First-principles data

hybrid DFT (HSE06) gives cubic TiMo3N4 [No. 221] a calculated VBM–CBM gap of 0.00 eV. DFT (r2SCAN) gives tetragonal Y2ScSnC [No. 123] a calculated VBM–CBM gap of 0.00 eV.